Computed values

crystal; symmetry; functional; bulk modulus [GPa]
Ba3Mg4Sn4; Immm; r2SCAN meta-GGA; 38